Simulation summary

gaseous Zr((CH3)3CNH)Cl3 by ωB97X-D3(BJ) => dipole moment 3.98 D
gaseous Ta((CH3)3CN)(N(CH3)2)2(CH3O) by ωB97X-D3(BJ) => dipole moment 0.84 D
gaseous Fe(C10H16NO)(C5H5) (C10H16NO has SMILES CC([c-]1ccc(CO)c1)N(C)C), from the crystal, s.g. P212121, 4 f.u./primitive cell by rev-vdW-DF2 => dipole moment 1.66 D, average iron–carbon bond length 2.034 Å
gaseous In(C2H5)3 by ωB97X-D3(BJ) => dipole moment 0.01 D
gaseous Zr(tBu)(OMe)3, name: (tert-butyl)trimethoxozirconium by ωB97M-V without VV10//ωB97X-D3(BJ) => dipole moment 1.88 D
gaseous Mo(C2H5)(C6H6)I(CO)2 by ωB97X-D3(BJ) => dipole moment 6.63 D
gaseous WBr3I2 by ωB97X-D3(BJ) => dipole moment 0.69 D
gaseous CH3GeH2SiH(CH3)CH3 by ωB97X-D3(BJ) => dipole moment 1.37 D
gaseous Mn(CH3CH2O)Cp by ωB97X-D3(BJ) => dipole moment 1.36 D
gaseous Nb(SiHCl2)I4 by ωB97X-D3(BJ) => dipole moment 0.92 D
gaseous Cu4(O2CCF3)4, from the crystalline phase in P21/c with Z$_{prim}$ = 4, one ordered configuration of the disordered structure by rev-vdW-DF2 => dipole moment 0.05 D, average copper–oxygen bond length 1.860 Å, mean bridged copper–copper distance 2.670 Å
gaseous Ga2(C9H14N2)2(Me)2 (C9H14N2 has SMILES CC(C)(C)[N-]Cc1ccc[n-]1), from the crystal with space group C2/c, 4 formula units per primitive cell, hypothetical packing copied from the Al analogue by rev-vdW-DF2 => dipole moment 6.50 D, average gallium–nitrogen bond length 2.000 Å, average gallium–carbon bond length 1.968 Å